Computed values

- PtCdSi (Pnma, #62), keeping the MgPtSi lattice: TM average DOS within approximately ±0.4 eV of the Fermi level 0.314 states/eV per atom